TaNbAsP in Cm by LAK (remark: doubtful: it includes the strain energy of another functional's geometry) → enthalpy of formation -0.79 eV/atom
SbAsP₂ in P1, No. 1, freestanding sheet, 3-layer by PBE+D3(BJ) → cleaving energy 0.72 J m-2
SrBi₃ in Pm3̄m, No. 221, (111) face, d_slab = 14.4 Å by vdW-DF-cx → surface energy 0.62 J m-2
Sn₃S₂Se₄ in C2/m, No. 12 by HSE06@PBE → calculated band gap 1.57 eV